Calculated properties

1. monoclinic BiCl₂Sb in No. 12: r2SCAN+rVV10, averaged at 300 K avg. mh* 0.57 m_e
2. orthorhombic KO₁₀Sr₂Ta₃ in No. 38: a calculation of effective masses (r2SCAN on HSE06's structure, without spin-orbit coupling) avg. mh* 3.32 m_e, electron effective mass for density of states calculations 0.88 m_e, electron effective mass in the lightest direction 0.30 m_e, CB to CB+1 separation ΔE at the CBM k-point 0.54 eV, DOS effective mass md* for holes 8.72 m_e, effective hole mass mh* along the direction of smallest mass 1.91 m_e